{"compound": "GaAlP2", "space_group": "R3m", "system": "at 600 K", "method": "r2SCAN", "lattice thermal conductivity [W/(m K)]": 24, "isotopically pure lattice thermal conductivity [W/(m K)]": 24, "lattice thermal conductivity in 100 nm grains [W/(m K)]": 11, "lattice thermal diffusivity [mm²/s]": 12, "isochoric heat capacity [MJ/(m³ K)]": 1.94, "heat capacity weighted anharmonic linewidth percent of frequency": 1.1}
{"compound": "BaO", "space_group": "P6_3/mmc", "experiment": "BaO (Fm-3m): Debye temperature = 320 K", "method": "r2SCAN", "highest phonon frequency [cm-1]": 418, "mean phonon frequency [cm-1]": 166, "Debye temperature of the mean phonon frequency [K]": 318, "widest phonon gap [cm-1]": 0, "zero point energy [meV/atom]": 30.9, "isochoric specific heat at 298 K [J/(g K)]": 0.305}
{"compound": "Wadsley–Roth Nb9VO25", "method": "r2SCAN", "remark": "has imaginary modes", "most imaginary phonon frequency [cm-1]": -137, "highest phonon frequency [cm-1]": 1024, "highest longitudinal phonon frequency at gamma [cm-1]": 1004}
{"compound": "Ba2GaSnP", "space_group": "P2_1/m", "system": "300 K", "method": "r²SCAN+rVV10", "lattice thermal conductivity [W/(m K)]": 2.3, "isotopically pure lattice thermal conductivity [W/(m K)]": 2.4, "lattice thermal conductivity in 100 nm grains [W/(m K)]": 1.6, "lattice thermal diffusivity [mm²/s]": 2.0, "isochoric heat capacity [MJ/(m³ K)]": 1.16, "heat capacity weighted anharmonic linewidth percent of frequency": 1.3}
{"compound": "Ca2VO4Cl", "space_group": "Pbcm", "method": "r2SCAN", "energy of formation [eV/atom]": -3.08}
{"compound": "ordered CdTe0.75Se0.25", "space_group": "Pmm2", "method": "r²SCAN+rVV10 and r²SCAN", "electron Frohlich coupling": 0.307, "electron polaron binding [meV]": 6.7, "electron polaron mass [m_e]": 0.094, "hole Frohlich coupling": 0.686, "hole polaron binding [meV]": 15, "mean longitudinal polar phonon [meV]": 22}
{"compound": "TiMnCoSn", "space_group": "F-43m", "system": "at 300 K", "method": "r2SCAN", "cubic forces at classical thermal displacements percent of harmonic": 18, "four phonon percent of heat carrying phonons scattering": 7, "tunnelling percent of conductivity": 9}
{"compound": "AuIrS2", "space_group": "R-3m", "system": "600 K", "method": "r2SCAN", "cubic forces at classical thermal displacements percent of harmonic": 18, "four phonon percent of heat carrying phonons scattering": 22, "tunnelling percent of conductivity": 0.00}